r²SCAN predicts that cubic double perovskite Ba2BiTaO6 has a ΔE_f of -2.75 eV/atom. r2SCAN+SOC predicts that holes in YAgSi (space group P-62m) (remark: The undoped crystal's own electrons and holes change the coefficient by 10 μV/K or more up to 10²⁰ per cm³ at 300 K, up to 10²¹ at 600 K and up to 10²¹ at 900 K, and the second set's often at heavier doping and lower temperature too. Those values, of which some even have their sign reversed, hang on the overlap, and on giving electrons and holes the same relaxation time. r2SCAN can close a real gap. HSE06 gives these bands no gap) has a S at carrier concentration 1e+18 cm⁻³ and T = 300 K of -18 μV K⁻¹, a S at carrier concentration 1e+19 cm⁻³ and T = 300 K of -18 μV K⁻¹, a S at carrier concentration 1e+20 cm⁻³ and T = 300 K of -14 μV K⁻¹ and a S at carrier concentration 1e+21 cm⁻³ and T = 300 K of 37 μV K⁻¹.